Crystal & Space group & Method & Mean Bader basin volume (Ni) [Å³] & Mean Bader basin volume (Rh) [Å³] & Mean Bader basin volume (Cu) [Å³] & Mean Bader basin volume (Al) [Å³] \\
\hline
AlCuRhNi & F$\bar{4}$3m & r²SCAN & 13.3 & 19.1 & 10.7 & 5.6 \\